{"compound": "Y2PtSi3", "space_group": "P6/mmm", "system": "(10-10) surface, ending in PtSi over 2 Si and, on the other side, ending in 2 Y over PtSi", "method": "DFT-r2SCAN", "average surface energy [J m-2]": 1.89, "average of the principal surface stresses (mean of both faces, tension positive) [N/m]": 0.6}
{"compound": "BaPtGe3", "space_group": "No. 107", "system": "(001) face, Ba-terminated, with Ge beneath and, on the other side, Pt-terminated, with 2 Ge beneath", "method": "DFT-r2SCAN", "average surface energy [J m-2]": 1.00, "average of the principal surface stresses (mean of both faces, tension positive) [N/m]": 0.1}
{"compound": "Nb5Si3 (pentaniobium trisilicide)", "space_group": "No. 140", "system": "(101) face, Si-terminated, with Nb beneath and, on the other side, Nb-terminated, with Si beneath", "method": "DFT-r2SCAN", "average surface energy [J m-2]": 2.67, "average of the principal surface stresses (mean of both faces, tension positive) [N/m]": 2.2}
{"compound": "Sc3FeC4", "space_group": "No. 71", "system": "(101) face, Sc-terminated, with Sc and 2 C beneath and, on the other side, Sc-terminated, with 2 C beneath", "method": "DFT-r2SCAN", "average surface energy [J m-2]": 2.21, "average of the principal surface stresses (mean of both faces, tension positive) [N/m]": 1.2}
{"compound": "Heusler Pd2HfAl", "space_group": "Fm-3m", "system": "(100) surface, ending in 2 Pd over HfAl and, on the other side, ending in HfAl over 2 Pd", "method": "DFT-r2SCAN", "average surface energy [J m-2]": 2.01, "average of the principal surface stresses (mean of both faces, tension positive) [N/m]": 2.9}
{"compound": "Fe10O11", "space_group": "No. 2", "system": "(001) face, O-terminated, with Fe, O and Fe beneath and, on the other side, O-terminated, with Fe, O, Fe, O, Fe and O beneath", "method": "r2SCAN+U", "average surface energy [J m-2]": 0.94, "energy separation of unfilled surface states below the conduction-band bottom [eV]": 0.33, "average of the principal surface stresses (mean of both faces, tension positive) [N/m]": 0.8}
{"compound": "RhPb", "space_group": "No. 191", "system": "(10-11) face, Pb-terminated, with RhPb beneath and, on the other side, terminated by 2 Rh, with Pb beneath", "method": "DFT-r2SCAN", "average surface energy [J m-2]": 1.11, "average of the principal surface stresses (mean of both faces, tension positive) [N/m]": 0.9}
{"compound": "BaSr3Bi2O", "space_group": "No. 107", "system": "(107) face, terminated by half a plane of Sr, with Bi beneath", "method": "r2SCAN+rVV10", "average surface energy [J m-2]": 0.79, "average of the principal surface stresses (mean of both faces, tension positive) [N/m]": 0.1}
{"compound": "GdPdZn", "space_group": "No. 189", "system": "(0001) face, Gd3Pd-terminated, with Pd2Zn3 beneath and, on the other side, Pd2Zn3-terminated, with Gd3Pd beneath", "method": "DFT-r2SCAN", "average surface energy [J m-2]": 1.27, "average of the principal surface stresses (mean of both faces, tension positive) [N/m]": 0.8}
{"compound": "Th6Mg23", "space_group": "No. 225", "system": "(111) face, Mg-terminated, with 4 Mg beneath and, on the other side, terminated by 3 Mg, with 3 Th beneath", "method": "DFT-r2SCAN", "average surface energy [J m-2]": 1.01, "average of the principal surface stresses (mean of both faces, tension positive) [N/m]": 0.6}
{"compound": "BiMnO3 (bismuth manganite)", "space_group": "No. 15", "system": "(110) face, Mn-terminated, with O beneath and, on the other side, O-terminated, with Bi, O and O beneath", "method": "DFT-r2SCAN", "average surface energy [J m-2]": 0.90, "average of the principal surface stresses (mean of both faces, tension positive) [N/m]": 0.5}
{"compound": "BaCe2FeS5", "space_group": "No. 140", "system": "(101) face, terminated by half a plane of S, with S, Ce and S beneath", "method": "DFT-r2SCAN", "average surface energy [J m-2]": 0.69, "average of the principal surface stresses (mean of both faces, tension positive) [N/m]": 0.2}